Computed values

m-zirconia, Si–H defect pair (Si$_{\mathrm{Zr}}$–H$_{\mathrm{i}}$), charge 0, spin 1/2, about C1 symmetry, nucleus: Zr with 7 O at 2.04 to 2.27 Å, 3.37 Å from the atom with the most spin
functional: PBEsol on HSE06 geometries
remark: this charge is never the stable one; the isotropic part is numerically unsure by about 3 MHz; the isotropic part lacks core polarization
isotropic ⁹¹Zr HFCC: -6.91 MHz